First-principles data

δ′-niobium mononitride, -1% equibiaxial strain in (11$\bar{2}$0)
functional: GGA-PBE
strain component in the direction normal to (11$\bar{2}$0): 0.652 %